ZnCu2SiSSe3 (space group Cm) by DFT-PBEsol => volume 20 Å³ per atom